ZrPdP [Pnma]
functional: r2SCAN
formation energy from the elements: -1.16 eV per atom